Computed values

The (011) surface of ZnSO4·H2O in C2/c (ending in O over 2 O) was studied in r2SCAN, where its vertical relaxation of surface oxygen (negative towards the centre of the slab) equals -0.10 Å.
Within r2SCAN, Ga₂Ti(101) surface in I4₁/amd, No. 141 (top layer Ga, then Ga, Ga and Ti) is found to have a vertical relaxation of surface gallium (negative towards the centre of the slab) of -0.20 Å.
LaNi₂Rh₃(10-11) surface in P6/mmm, No. 191 (top layer half a layer of Rh, then Ni) was studied in r2SCAN, where its vertical relaxation of surface rhodium (negative towards the centre of the slab) equals -0.12 Å.
CePdSb₂(100) surface in P4/nmm, No. 129 (top layer CePdSb₂, then CePdSb₂) was studied in r2SCAN, where its vertical relaxation of surface palladium (negative towards the centre of the slab) equals -0.29 Å and its vertical relaxation of surface cerium (negative towards the centre of the slab) equals -0.13 Å.
The (100) surface of SrIr2 in Fd-3m (ending in half a plane of Ir over Sr) was studied in r2SCAN, where its vertical relaxation of surface iridium (negative towards the centre of the slab) equals -0.41 Å.
The (001) surface of YPtZn in Pnma (ending in Y over Pt) was studied in r2SCAN, where its vertical relaxation of surface yttrium (negative towards the centre of the slab) equals -0.13 Å.
Within r2SCAN+U, Fe₄Mn₃O₂₄V₆(001) surface in P-1, No. 2 (top layer half a layer of O, then Fe) is found to have a vertical relaxation of surface oxygen (negative towards the centre of the slab) of -0.03 Å.
Within r2SCAN, the (001) surface of Zn2Si2SbAs3 in C2 (ending in half a plane of Sb over Zn) is found to have a vertical relaxation of surface antimony (negative towards the centre of the slab) of -0.11 Å.
Within r2SCAN, the (110) surface of La3Co2B2N3 in I4/mmm (ending in half a plane of Co over La3B2N3) is found to have a vertical relaxation of surface cobalt (negative towards the centre of the slab) of -0.27 Å.
Within r2SCAN, CoInSc₂(100) surface in P4/mmm, No. 123 (top layer half a layer of Sc, then CoIn) is found to have a vertical relaxation of surface scandium (negative towards the centre of the slab) of -0.31 Å.
La₂MgO₆Ru(10-11) surface in R-3, No. 148 (top layer half a layer of Ru, then O) was studied in r2SCAN, where its vertical relaxation of surface ruthenium (negative towards the centre of the slab) equals -0.45 Å.
PtSnTe(010) surface in Pca2₁, No. 29 (top layer Te, then Pt) was studied in r2SCAN, where its vertical relaxation of surface tellurium (negative towards the centre of the slab) equals -0.02 Å.
Ba₂BiO₆Zr(010) surface in P-1, No. 2 (top layer half a layer of Bi, then O) was studied in r2SCAN, where its vertical relaxation of surface bismuth (negative towards the centre of the slab) equals -0.23 Å.
F₄MnSr(112) surface in I4₁/a, No. 88 (top layer F, then 2 F) was studied in r2SCAN+U, where its vertical relaxation of surface fluorine (negative towards the centre of the slab) equals -0.47 Å.
Within r2SCAN, La₅O₇S₆V₃(001) surface in Pmmn, No. 59 (top layer S, then 2 La) is found to have a vertical relaxation of surface sulfur (negative towards the centre of the slab) of 0.08 Å.
Within r2SCAN, Co₃Si₄(010) surface in C2/m, No. 12 (top layer Co₃Si₄, then Co₃Si₄) is found to have a vertical relaxation of surface cobalt (negative towards the centre of the slab) of 0.02 Å.
Within r2SCAN, LuNaP₂S₆(101) surface in P-1, No. 2 (top layer S, then S and S) is found to have a vertical relaxation of surface sulfur (negative towards the centre of the slab) of -0.01 Å.
Within r2SCAN, Ag₂AlF₆(011) surface in P2₁/c, No. 14 (top layer F, then AgF, F and AgF₂) is found to have a vertical relaxation of surface fluorine (negative towards the centre of the slab) of -0.08 Å.
The (101) surface of ScRhSi in Pnma (ending in Sc2Si over Rh) was studied in r2SCAN, where its vertical relaxation of surface scandium (negative towards the centre of the slab) equals -0.09 Å and its vertical relaxation of surface silicon (negative towards the centre of the slab) equals -0.06 Å.
Within r2SCAN, the (010) surface of SrGa2Si2O8 in P21/c (ending in O (out of 3 O) over GaSiO2, 2 O (out of 3 O) and O) is found to have a vertical relaxation of surface oxygen (negative towards the centre of the slab) of -0.66 Å.
Within r2SCAN, IrSm₃(001) surface in Pnma, No. 62 (top layer Ir, then Sm) is found to have a vertical relaxation of surface iridium (negative towards the centre of the slab) of -0.65 Å.
The (10-10) surface of Ti5Sn3 in P63/mcm (ending in Sn over Ti) was studied in r2SCAN, where its vertical relaxation of surface tin (negative towards the centre of the slab) equals 0.10 Å.
Within r2SCAN, rutile-type ruthenium oxide(110) surface (top layer O, then Ru₂O₂) is found to have a vertical relaxation of surface oxygen (negative towards the centre of the slab) of 0.00 Å.
B₂S₆Sr₃(001) surface in C2/c, No. 15 (top layer S, then Sr) was studied in r2SCAN, where its vertical relaxation of surface sulfur (negative towards the centre of the slab) equals 0.02 Å.
Within r2SCAN, the (101) surface of NaUO2(BO3) in Pbcm (ending in 2 O (out of NaO3) over O (out of OB), B (out of OB), NaO (out of NaO3) and U) is found to have a vertical relaxation of surface oxygen (negative towards the centre of the slab) of -0.03 Å.
Within r2SCAN, the (110) surface of NiSi2 in Cmce (ending in Si over Ni) is found to have a vertical relaxation of surface silicon (negative towards the centre of the slab) of 0.03 Å.
Within r2SCAN, Al₃Pt₂(0001) surface in P-3m1, No. 164 (top layer Al, then Pt) is found to have a vertical relaxation of surface aluminum (negative towards the centre of the slab) of -0.10 Å.
Within r2SCAN+rVV10, Cd₄S₂SeTe(102) surface in I-42m, No. 121 (top layer Cd, then Cd₂TeSeS₂) is found to have a vertical relaxation of surface cadmium (negative towards the centre of the slab) of -0.57 Å.
C₃N₆Sm₂(110) surface in C2/m, No. 12 (top layer CN₂, then Sm) was studied in r2SCAN, where its vertical relaxation of surface carbon (negative towards the centre of the slab) equals -0.12 Å.
Ru₃Sc₂Ta(130) surface in Cmmm, No. 65 (top layer half a layer of Ru, then Sc₂Ta) was studied in r2SCAN, where its vertical relaxation of surface ruthenium (negative towards the centre of the slab) equals -0.30 Å.
The (110) surface of Nb3Si2 in P4/mbm (ending in half a plane of Nb2Si2 over Si) was studied in r2SCAN, where its vertical relaxation of surface niobium (negative towards the centre of the slab) equals -0.34 Å and its vertical relaxation of surface silicon (negative towards the centre of the slab) equals -0.11 Å.
Within r2SCAN, LaMgNi₄(100) surface in F-43m, No. 216 (top layer half a layer of La, then 2 Ni) is found to have a vertical relaxation of surface lanthanum (negative towards the centre of the slab) of -0.12 Å.